First-principles data

[DFT (r2SCAN)] KGeOsO5 (space group C2/c): volume = 13.1 A^3/atom